formula; symmetry; case; method; result
Mg2CdZnO4; #99; -; rev-vdW-DF2; density of states within about 0.2 eV of the Fermi level 0.037 states/eV per atom
GaAlN2; P3m1; -1% uniaxial strain along [11-20]; LDA; calculated smallest direct gap 2.970 eV
ordered W0.75Mo0.25Se2; #187; -; LDA; calculated band gap 0.8 eV
GeBi2S2Te2; -; atomically thin sheet, uniaxial strain of +1.6% in the sheet plane, transverse to the shortest primitive vector; PBE; "energy relative to the unstrained cell 0.997 meV/atom; uniaxial stress, positive in tension 0.976 N/m"